First-principles data

amorphous In61Al39 oxide was studied in r²SCAN+rVV10 (remark: a learned potential made the glass), where its density equals 5.579 g/cc, its Young modulus equals 116 GPa, its average coordination number of the cations equals 5.17, its average distance between bonded atoms equals 2.037 Å and its energy of formation equals -2.34 eV/atom.
Si–Sr–Zr–O–N glass (20 at.% Si, 11.8 at.% Sr, 7.4 at.% Zr, 49.3 at.% O and 11.6 at.% N) was studied in r²SCAN+rVV10 (remark: a learned potential made the glass), where its density equals 3.757 g/cc, its Young modulus equals 87.8 GPa, its average coordination number of the cations equals 5.22, its average distance between bonded atoms equals 2.143 Å and its energy of formation equals -2.85 eV/atom.
Within a learned potential, Si–Y–O–N glass (27.6 at.% Si, 7.8 at.% Y, 60.1 at.% O and 4.5 at.% N) is found to have a density of 2.924 g/cc, a total atom concentration of 70.68 atoms/nm³ and an average coordination number of the cations of 4.505.
Within r²SCAN+rVV10, Si–Ta–Zr–O glass (13.9 at.% Si, 10.1 at.% Ta, 7.6 at.% Zr and 68.4 at.% O) (remark: a learned potential made the glass) is found to have a density of 4.690 g/cc, a Young modulus of 79.3 GPa, an average coordination number of the cations of 4.96, an average distance between bonded atoms of 1.872 Å and an energy of formation of -3.12 eV/atom.
Within r²SCAN+rVV10, La–Zr–Al–O glass (28.9 at.% La, 7.3 at.% Zr, 2.3 at.% Al and 61.5 at.% O) (remark: a learned potential made the glass) is found to have a density of 6.014 g/cc, a Young modulus of 87.3 GPa, an average coordination number of the cations of 6.42, an average distance between bonded atoms of 2.382 Å and an energy of formation of -3.68 eV/atom.
Within r²SCAN+rVV10, Ta–Ti–Zr–Hf–O glass (13.1 at.% Ta, 8.4 at.% Ti, 6.5 at.% Zr, 3.1 at.% Hf and 68.8 at.% O) (remark: a learned potential made the glass) is found to have a density of 6.539 g/cc, a Young modulus of 110 GPa, an average coordination number of the cations of 5.96, an average distance between bonded atoms of 2.017 Å and an energy of formation of -3.28 eV/atom.
Within a learned potential, GeSbTeSe glass (atomic ratio Ge:Sb:Te:Se = 31:25:9.2:34.8) is found to have a density of 5.150 g/cc, a total atom concentration of 33.64 atoms/nm³ and a ⟨CN⟩ of 3.04.
amorphous As22Ge15Te63 was studied in r²SCAN+rVV10 (remark: a learned potential made the glass), where its density equals 5.383 g/cc, its Young modulus equals 20.7 GPa, its CN_avg equals 2.57, its average distance between bonded atoms equals 2.656 Å and its energy of formation equals 0.0891 eV/atom.